Formula; Symmetry; Method; Result
TmVO4; I41/amd; PBE+U; formation energy -3.22 eV atom⁻¹
CoPdNi2Si8; Cm, monoclinic; DFT-PBEsol; average volume per atom 13.5 A^3/atom